formula & space group & case & method & remark & result \\
\hline
gaseous Ag(O2CH) & - & name: (formato)silver & B2GP-PLYP-D3(BJ)//ωB97X-D3(BJ) & not checked against measurements & vertical IE 9.73 eV; first adiabatic ionization energy 9.33 eV; electron affinity at the fixed neutral geometry 1.17 eV; electron affinity E(optimized neutral) − E(optimized anion) 1.36 eV; vertical detachment energy of the anion 1.63 eV \\
LiAl & Fd-3m & random vacancies on the Li sublattice, Li-site fraction 12%, overall site fraction 6.2/100, no phonons, direction-averaged & r²SCAN + Kubo-Greenwood on PBEsol geometries & not checked against measurements; the extrapolation to zero broadening is over 20% unsure; the cells have too few levels near the Fermi level for a sure extrapolation; unreliable and perhaps mostly an artifact, as the method gives even the perfect crystal a sizable resistivity & residual electrical resistivity 12.0 μΩ·cm; ratio of residual resistivity ρ0 to defect content 1.9 μΩ cm per % of sites \\
interstitial H in amorphous In-Ga-Zn-O with an In:Ga:Zn atomic ratio of 3:2:1 & - & average for 8 sites where 2 In and 1 Ga surround the hydroxyl oxygen, Fermi energy at the conduction band edge, chemical potential set by ½H2 & HSE06 & a learned potential made the glass; not checked against measurements & E^f (q = +1) -0.79 eV \\
amorphous SiO2 with 4.1 OH per nm² & - & Mo(CO)6 adsorbed on a full inhibitor layer of (dimethylamino)trimethylsilane (bound by SiMe3(NMe2) + H* → SiC3H9* + C2H7N; 2.8 per nm²), 1.45 nm² cell & transition-state theory on optB88-vdW//r²SCAN+rVV10 & not checked against measurements; one patch of a glass that a learned potential made; the slab has a lower form; with estimated vibrations & Arrhenius E_des for intact molecular desorption at 250 °C 0.62 eV; 150 °C rate constant for desorption as the intact molecule, as log10(k/s⁻¹) 9.0; 250 °C rate constant for desorption as the intact molecule, as log10(k/s⁻¹) 10.5; 350 °C rate constant for desorption as the intact molecule, as log10(k/s⁻¹) 11.4 \\